Computed values

formula  case  method  remark  result
an isolated pair of neutral Be and Re atoms  lowest electronic state found, head-on collision, by centre-of-mass energy  scalar-relativistic PBE0  not checked against measurements; lacks spin-orbit coupling, which matters here  distance of closest approach at 1 eV 1.655 Å; distance of closest approach at 3 eV 1.511 Å; distance of closest approach at 10 eV 1.280 Å; distance of closest approach at 30 eV 1.042 Å; distance of closest approach at 100 eV 0.792 Å
isolated Ag⁰–Au⁰ atom pair  lowest-lying state found, central collision (b = 0), energy in the centre-of-mass frame  scalar-relativistic PBE0  not checked against measurements  distance of closest approach at 1 eV 2.016 Å; distance of closest approach at 3 eV 1.921 Å; distance of closest approach at 10 eV 1.744 Å; distance of closest approach at 30 eV 1.525 Å; distance of closest approach at 100 eV 1.250 Å; distance of closest approach at 300 eV 0.996 Å
isolated Be⁰–Sb⁰ atom pair  lowest-lying state found, central collision (b = 0), energy in the centre-of-mass frame  scalar-relativistic Hartree-Fock  not checked against measurements  distance of closest approach at 1 eV 1.909 Å; distance of closest approach at 3 eV 1.737 Å; distance of closest approach at 10 eV 1.440 Å; distance of closest approach at 30 eV 1.120 Å; distance of closest approach at 100 eV 0.815 Å; distance of closest approach at 300 eV 0.589 Å
isolated Cl⁰–Ta⁰ atom pair  lowest-lying state found, central collision (b = 0), energy in the centre-of-mass frame  scalar-relativistic PBE0  not checked against measurements; lacks spin-orbit coupling, which matters here  distance of closest approach at 1 eV 1.709 Å; distance of closest approach at 3 eV 1.652 Å; distance of closest approach at 10 eV 1.518 Å; distance of closest approach at 30 eV 1.323 Å; distance of closest approach at 100 eV 1.060 Å
isolated K⁰–Se⁰ atom pair  lowest-lying state found, central collision (b = 0), energy in the centre-of-mass frame  scalar-relativistic r2SCAN  not checked against measurements  distance of closest approach at 1000 eV 0.532 Å; distance of closest approach at 3000 eV 0.3602 Å
an isolated pair of neutral Ti and Au atoms  lowest electronic state found, head-on collision, by centre-of-mass energy  scalar-relativistic r2SCAN  not checked against measurements  distance of closest approach at 300 eV 0.864 Å; distance of closest approach at 1000 eV 0.641 Å; distance of closest approach at 3000 eV 0.4569 Å
isolated Zn⁰–Cd⁰ atom pair  lowest-lying state found, central collision (b = 0), energy in the centre-of-mass frame  scalar-relativistic PBE0  not checked against measurements  distance of closest approach at 1 eV 2.263 Å; distance of closest approach at 3 eV 1.976 Å; distance of closest approach at 10 eV 1.662 Å; distance of closest approach at 30 eV 1.391 Å; distance of closest approach at 100 eV 1.113 Å; distance of closest approach at 300 eV 0.866 Å
isolated Cd⁰–Tl⁰ atom pair  lowest-lying state found, central collision (b = 0), energy in the centre-of-mass frame  scalar-relativistic MP2  not checked against measurements; lacks spin-orbit coupling, which matters here  distance of closest approach at 1 eV 2.335 Å; distance of closest approach at 3 eV 2.107 Å; distance of closest approach at 10 eV 1.828 Å; distance of closest approach at 30 eV 1.569 Å; distance of closest approach at 100 eV 1.284 Å
an isolated pair of neutral Zr and Ba atoms  lowest electronic state found, head-on collision, by centre-of-mass energy  scalar-relativistic r2SCAN  not checked against measurements  distance of closest approach at 300 eV 0.976 Å; distance of closest approach at 1000 eV 0.709 Å; distance of closest approach at 3000 eV 0.507 Å
an isolated pair of neutral Sr and Bi atoms  lowest electronic state found, head-on collision, by centre-of-mass energy  scalar-relativistic ωB97M-V  not checked against measurements; lacks spin-orbit coupling, which matters here  distance of closest approach at 1 eV 2.441 Å; distance of closest approach at 3 eV 2.228 Å; distance of closest approach at 10 eV 1.925 Å; distance of closest approach at 30 eV 1.617 Å; distance of closest approach at 100 eV 1.281 Å
isolated Zr⁰–Bi⁰ atom pair  lowest-lying state found, central collision (b = 0), energy in the centre-of-mass frame  scalar-relativistic MP2  not checked against measurements  distance of closest approach at 300 eV 1.000 Å; distance of closest approach at 1000 eV 0.745 Å; distance of closest approach at 3000 eV 0.541 Å
an isolated pair of neutral Sr and Ag atoms  lowest electronic state found, head-on collision, by centre-of-mass energy  scalar-relativistic MP2  not checked against measurements  distance of closest approach at 1 eV 2.140 Å; distance of closest approach at 3 eV 1.970 Å; distance of closest approach at 10 eV 1.705 Å; distance of closest approach at 30 eV 1.442 Å; distance of closest approach at 100 eV 1.155 Å; distance of closest approach at 300 eV 0.918 Å
an isolated pair of neutral K and Bi atoms  lowest electronic state found, head-on collision, by centre-of-mass energy  scalar-relativistic MP2  not checked against measurements  distance of closest approach at 300 eV 0.901 Å; distance of closest approach at 1000 eV 0.645 Å; distance of closest approach at 3000 eV 0.4508 Å
isolated Sc⁰–Sn⁰ atom pair  lowest-lying state found, central collision (b = 0), energy in the centre-of-mass frame  scalar-relativistic LDA  not checked against measurements  distance of closest approach at 1 eV 1.940 Å; distance of closest approach at 3 eV 1.841 Å; distance of closest approach at 10 eV 1.644 Å; distance of closest approach at 30 eV 1.407 Å; distance of closest approach at 100 eV 1.113 Å; distance of closest approach at 300 eV 0.842 Å
isolated Rh⁰–W⁰ atom pair  lowest-lying state found, central collision (b = 0), energy in the centre-of-mass frame  scalar-relativistic Hartree-Fock  not checked against measurements  distance of closest approach at 300 eV 0.949 Å; distance of closest approach at 1000 eV 0.721 Å; distance of closest approach at 3000 eV 0.531 Å
an isolated pair of neutral Sc and Ba atoms  lowest electronic state found, head-on collision, by centre-of-mass energy  scalar-relativistic LDA  not checked against measurements  distance of closest approach at 1000 eV 0.610 Å; distance of closest approach at 3000 eV 0.4269 Å